formula, case, theory, remark, computed mean energy of the majority-spin Ti d level in the gap relative to the VBM [eV], "computed bottom of the majority-spin Ti d level in the gap, above the valence band edge [eV]", computed upper edge of the majority-spin Ti d in-gap level relative to the VBM [eV], occupation of the in-gap Ti d level in the majority-spin channel [%], Ti character of the majority spin in-gap Ti d level [%]
α-phase Ga2O3 (space group R-3c) with 3.12% of the Ga atoms replaced by Ti (1.3×10²¹ cm⁻³), "periodic array of neutral dopants, undoped r2SCAN lattice, site symmetry 1, no SOC", TASK on r2SCAN geometries, "not checked against measurements; another form is close in energy, and other methods may prefer it", 4.34, 4.33, 4.34, 100, 88